First-principles data

- galena (lead sulphide): r2SCAN, for its lowest face surface energy γ 0.25 J m-2, surface IP 4.41 eV
- hexagonal RaNiO3 (space group P6_3/mmc, no. 194): r2SCAN, for its lowest face surface energy γ 0.67 J m-2, surface IP 3.60 eV